| crystal | system | theory | remark | isotropic hyperfine coupling a<sub>iso</sub> of gallium-69 [MHz] | gallium-69 principal hyperfine value of least magnitude [MHz] | intermediate-magnitude ⁶⁹Ga A-tensor principal component [MHz] | gallium-69 principal hyperfine parameter A of largest magnitude [MHz] |
|---|---|---|---|---|---|---|---|
| amorphous Ga-Zn oxide (Ga:Zn = 1:2) | Ga atom (neighbours O at 1.83, 1.86, 2.00 and 2.19 Å; H at 1.67 Å; nearest metal Ga at 2.96 Å; 1.67 Å from the defect) at an O vacancy holding one H (charge 0; as H on metal; the missing O was bonded to 2 Ga and 1 Zn; nearest metals Zn at 1.7 Å, Ga at 2.1 Å, Ga at 2.1 Å, Ga at 3.4 Å and Zn at 3.4 Å) | HSE06 on r²SCAN geometries | not checked against measurements; a learned potential made the glass; it may ionize in a larger cell; this method's Ga and In couplings were 30 to 70% too small in two measured radicals; the isotropic part lacks core polarization; this form is never the stable one in HSE06 | 382 | 362 | 363 | 419 |